Simulation summary

We ran PBEsol on r2SCAN+rVV10 geometries on a free-standing (100) film of 6 cation layers cut from polar orthorhombic (Pca21) ZrO2 (polar axis c, 1×2 cell, bare, doped with 2 Sm for Zr and 1 O vacancy per 51 Å² cell, dopants in the outermost cation layer) (remark: the same calculation in r2SCAN+rVV10 missed its lab check; the doped film is only metastable; the doped film is only metastable with the dopants in the middle; includes a rearrangement of a face with the dopants in the middle) and found that its segregation energy from the film center, negative if favorable is -0.619 eV per Sm.
When the vapor-phase ligand metathesis of WH(O)F3 with AlH3 giving WH2(O)F2 and AlH2F is calculated with CCSD(T)//ωB97X-D3(BJ) (ωB97X-V for some structures) (remark: not checked against measurements; the saddle lies below the separated products; its basis overbinds saddles with such heavy atoms, so the barrier is probably too low), the Δ‡H at 298 K (singlet PES, referenced to separated reactants) is -79.8 kJ/mol.
When the reaction O-W(NtBu)2(NMe2)* → O-WH(NtBu)2* + MeN=CH2 (β-hydride elimination; following O-H* + W(NtBu)2(NMe2)2 → O-W(NtBu)2(NMe2)* + HNMe2; the grafted W is bonded to one O of the surface) on α-cristobalite SiO2(101) surface with 4.9 single silanol groups/nm² (1.63 nm² cell) is calculated with RPBE//r2SCAN+rVV10 (remark: not checked against measurements), the reaction barrier is 2.45 eV and the Ea,rev (from adsorbed products) is 0.68 eV.
When interstitial S (S_i) diffusion in SiTi in Pnma (at the highest saddle for diffusion in three dimensions, S next to 2 Si and 3 Ti) is calculated with r2SCAN, the Bader charge on S is -1.66 e and the S Bader volume is 17.4 Å^3.
When amorphous indium tungsten oxide (In:W = 14:1 in atomic ratio) with interstitial hydrogen (Fermi level at the conduction band minimum, against ½H2) is calculated with r2SCAN (remark: a learned potential made the glass; not checked against measurements; single trapped electrons weren't searched, and may be lower in hybrids), the spread (σ) between samples of the formation energy at the lowest-energy site, charge state +1 is 0.17 eV and the sample-to-sample spread (1σ) in the formation energy at the most stable site for charge -1, taking only the hydride form for charge -1 is 0.17 eV.
We ran DD-RSH-CAM on As-site Ni in monoclinic As2Se3 (on the 4e site with 3 Se neighbours at a mean 2.42 Å) (remark: a less sure level; this method missed its lab check on levels) and found that its luminescence band width at room temperature for capture of an electron by the defect with charge 0 is 0.29 eV.
We ran optB86b-vdW on r2SCAN geometries on N-site Zn in N5Ta4 in I4/m (the lowest of the inequivalent sites, rich limits set by the pure elements or spontaneous vacancies, ignoring other compounds) (remark: not checked against measurements) and found that its dissolution energy of Zn from bulk Zn (Ta-rich) is 1.82 eV and its dissolution energy of Zn from bulk Zn (N-rich) is 3.86 eV.
When Ga vacancy near the pseudomorphic In0.5Ga0.5As/InP(001) interface (2.3 Å into the In0.5Ga0.5As from interface 1, at a site bonded to 4 As) is calculated with HSE06 (remark: one site in one model; shallow levels aren't counted; the defect moves or rebonds away from this site), the equilibrium defect charge state across the full band gap of In0.5Ga0.5As is 1 e.
We ran HSE06 on r2SCAN geometries on an In atom (bonded to 5 O and 1 H; to 5 O without the defect; 1.88 Å from the defect) at interstitial H (charge -1; as H on metal; nearest metals Zn at 1.6 Å, In at 1.9 Å, Zn at 2.2 Å, Zn at 3.1 Å and In at 3.2 Å) in non-crystalline In-Zn oxide of metal composition In:Zn = 1:5 (remark: such values missed their lab check, which had only other elements; a learned potential made the glass; usually not the lowest form at this charge; includes a lasting rearrangement of the glass) and found that its C_Q (e²qQ/h) of ¹¹⁵In is 159 MHz.
When the reaction [Hf(OH)2(H2O)6]²⁺ + C4H6O5 ⇌ [Hf(C4H4O5)(H2O)5]²⁺ + 3 H2O in aqueous solution (ligand, in any protonation state: L-malate) is calculated with ωB97M-V/C-PCM//B3LYP-D4 with no outer waters (remark: not checked against measurements, and ωB97M-V/SMD's mean absolute error on binding constants is 9.3 log units), the log K at 25 °C is 6.6.
When the reaction O-H* + (O)2Zr(NMe2)2* → (O)3Zr(NMe2)* + HNMe2 (later ligand exchange; following O-H* + Zr(NMe2)4 → O-Zr(NMe2)3* + HNMe2 and then O-H* + O-Zr(NMe2)3* → (O)2Zr(NMe2)2* + HNMe2; the grafted Zr is bonded to four O of the surface) on hydroxylated (-111) surface of monoclinic ZrO2, bearing 4.5 bridging OH groups per square nanometre (1.33 nm² cell) is calculated with ωB97M-V//r2SCAN+rVV10 (remark: r2SCAN+rVV10 missed its lab check on barriers; may be largely strain; the path ends above the lowest product, and the step's own rise may be far lower), the effective energy barrier including the desorption step (largest climb from any state to any later state) is 1.90 eV.
We ran r2SCAN on HSE06 geometries on Ca on Ga's site next to Sn on Ga's site in beta-Ga2O3 in C2/m (charge +1, spin 1/2, on the Ga site with 6 O at a mean 2.00 Å and the Ga site with 6 O at a mean 2.00 Å, about C1 symmetry, nucleus: Ca with 6 O at 2.12 to 2.32 Å, part of the defect, 2.3 Å from the atom with the most spin) and found that its ⁴³Ca nuclear quadrupole coupling constant is -3.87 MHz and its spin density integrated over the atom's Voronoi cell is -0.002 electrons.
We ran a mean-field microkinetic model on r2SCAN+rVV10//rev-vdW-DF2 (worse than guessing on published processes) on rhodium thermal ALD on Rh(100), metal precursor dicarbonyl(cyclopentadienyl)rhodium(I), co-reactant O2 (doses: 10 Pa for 2 s then 100 Pa for 10 s, with 5 s purges) (remark: this model missed its lab check; the precursor already loosens a ligand as it lands; the model has no sink for the precursor's carbon, so any that stays limits growth; saturation is unsure, as dense layers rebuild the surface; near this end, the cycles swing, perhaps falsely, and their mean is taken) and found that its bottom of the ALD process temperature window, scan of 50–400 °C is 175 °C.
We ran DD-PBE0 on HSE06 geometries on an O vacancy neighboring Hf-site Y in ferroelectric orthorhombic HfO2 (charge +2, spin 1/2, on the O site with 3 Hf at a mean 2.10 Å, about C1 symmetry, nucleus: Hf with 7 O at 2.01 to 2.25 Å, 3.09 Å from the atom with the most spin) (remark: the electron may be partly the host's own) and found that its spin density integrated over the atom's Voronoi cell is -0.006 electrons.
We ran harmonic transition-state theory on optB88-vdW//rev-vdW-DF2 on the reaction CoCp2* → Co(Cp)* + (Cp)* on Co/Si-terminated CoSi(100) precovered with 5.1 CH3 per nm² (1.56 nm² cell) (remark: the same calculation in rev-vdW-DF2 missed its lab check on clean surfaces' barriers; a lower path may have been missed; DFT didn't follow the whole path; may be too fast, as any rise to the separated fragments isn't counted) and found that its log10 of the forward rate coefficient in s⁻¹ at 200 °C is -6.8, its log10 of the forward rate coefficient in s⁻¹ at 300 °C is -3.2, its log10 of the forward rate coefficient in s⁻¹ at 400 °C is -0.7 and its decadic logarithm of the reactive sticking coefficient at 300 °C in the absence of blocking by the layer is -13.6.
We ran HSE06 ΔSCF on r2SCAN+rVV10 geometries on a surface Al atom (bonded to 3 N, and to Cl of the adsorbate; 1.8 Å below the adsorbate-free surface's top heavy atom) beside intact adsorbed AlMe2Cl on AlN (0001) face with adsorbed fluorine (F/top-layer Al atomic ratio = 0.75) (coverage 1.00 per nm²) (remark: its lab check passed, but had no case like this; the slab has an unscreened polarization field; the slab's own field lowers the top's lines by roughly 0.55 eV against the substrate's; its calibration, in a metal, may not carry over; at best metastable, as a reacted form is lower; a bond of the surface opens) and found that its binding energy Eb of the aluminum 2p3/2 level with respect to the vacuum level of the surface without adsorbates (calibrated to one measured line) is 80.39 eV.